We ran PET-OMAD-S (machine-learned potential) on V₂NbTa₂C₅ (Imm2) (remark: without LO-TO splitting) and found that its highest-frequency Γ mode without LO–TO splitting is 672 cm-1.